First-principles data

At the r²SCAN level, Bi2CuSbO6 [P21/c] shows a volume of 14 Å³ per atom.

According to r²SCAN, Ca2Ag2Ga [No. 71] has an absorption of a small sphere in water (400 to 700 nm) of 36 μm²/μm³ and an absorption of a small sphere in water (700 to 1350 nm) of 4.6 μm²/μm³.

At the r²SCAN level, Na2CdO2 [No. 14] shows an electron mass (at 21° from [101]) of 0.29 m_e, an electron mass (along b) of 0.39 m_e and an electron mass (along [10−1]) of 0.40 m_e.

At the r²SCAN level, Mg2Ta2FeCoIr2 [No. 115] shows a states at the Fermi level per eV per atom of its element (Ta 5d) of 0.31, a states at the Fermi level per eV per atom of its element (Fe 3d) of 1.16, a states at the Fermi level per eV per atom of its element (Co 3d) of 0.16 and a states at the Fermi level per eV per atom of its element (Ir 5d) of 0.25.